DFT (PBEsol) gives Mg4TaO5 (I4/m) a N(E) within ~0.2 eV of EF of 0.509 states/eV per atom.